DFT (r2SCAN) gives Ta4O7F5 (space group #12) an E_f of -3.25 eV atom⁻¹.

DFT (PBEsol) predicts that the (13-2) face of Sc3B3N (space group #12) has an E_surf of 2.01 J/m^2.

r2SCAN, with independent particles gives Hf2Ir5Be2In (space group #127) an imaginary part of the film's refractive index at 193 nm of 2.37, a film refractive index at 193 nm of 1.87 and a thickness needed to block 193 nm light to OD 3 of 45 nm.

DFT (r2SCAN) predicts that AlN (space group #186) has a high-frequency dielectric constant ε∞ of 3.65, a lowest zone-center optical phonon frequency of -65 cm^-1 and a maximum zone-center phonon frequency with LO-TO splitting of 925 cm^-1. When AlN (zinc blende, F-43m) is measured, the electronic permittivity is 4.2.

DFT (r2SCAN) gives MgZnSi (space group #65) a theoretical density of 3.01 g/cm³, a formation energy ΔEcp relative to the most competing phases of 297 meV per atom, a cohesion energy of 2.45 eV atom⁻¹ and a Fermi-level density of states of 0.15 per eV per atom.

HSE06+D3 predicts that BaGa2Sb2 (space group #62) has a calculated band gap Eg of 0.00 eV. In experiments on BaGa2Sb2 (orthorhombic, Pnma), the band gap is 0.35 eV (approximate).

a learned potential, on a structure that the potential relaxed and DFT didn't gives W3Re4Ir (space group #187) a MLIP-relaxed volume (no DFT relaxation) of 14.99 Å³/atom, a formation energy from a machine-learning potential on its own relaxed structure without DFT relaxation of 0.067 eV atom⁻¹ and a MLIP energy above competing phases (MLIP-relaxed structure, no DFT relaxation) of 181 meV per atom.

isotropic Eliashberg theory in r2SCAN gives ZrRhIn (space group #189) a superconducting transition temperature from isotropic Eliashberg theory of 5.4 K.

DFT (r2SCAN) predicts that CuAgP4 (space group #7) has a cell volume per atom of 17.7 Å³/atom.

DFT (r2SCAN) predicts that Nd2Co3Al9 (space group #63) has a Fermi velocity of 3.10 10⁵ m/s.

DFT-LDA gives the (001) face of BaPt2B2 (space group #139) a work function Φ of 1.95 eV.

DFT (r2SCAN) gives Mg3CdS4 (space group P-43m) an aa component of the lattice thermal conductivity tensor at 300 K (BTE with r2SCAN force constants) of 12.69 W/m-K, a lattice thermal conductivity along the b axis at 300 K (BTE, r2SCAN) of 12.69 W/m-K, a phonon thermal conductivity along the c axis at 300 K from r2SCAN Boltzmann transport calculations of 12.69 W/m-K, a phonon mean free path at 50% cumulative lattice thermal conductivity at 300 K (BTE, r2SCAN) of 87.6 nm, a direction-averaged phonon thermal conductivity of the isotopically pure crystal at 300 K from the Boltzmann transport equation with r2SCAN of 13.12 W/m-K and a relative weight of four-phonon processes in the scattering of heat-conducting phonons at 300 K (r2SCAN Boltzmann transport) of 11.7 %.

r2SCAN+U, an upper bound gives BiFeO3 (space group #9) a polar well depth of 58.9 meV per atom and a barrier height ΔE for switching the polarization from +P to −P of 73.0 meV per atom.

hybrid DFT (HSE06) gives FeF4 (space group #88) a maximum on-site magnetic moment of 3.13 Bohr magnetons, a saturation magnetic polarisation Js of 0.00 T and an energy by which FM order is favored over the best competing order of -16 meV per magnetic atom.

strained cells' stresses (r2SCAN+rVV10) gives Li2BaSiSe4 (space group I-42m) (temperature: 300, bands: hse06, carriers: holes, doping: 19) a longitudinal modulus M passed to AMSET of 67 GPa.

hybrid DFT (HSE06) gives Zn2GeSiAs4 (space group #82) a calculated band gap Eg of 1.41 eV.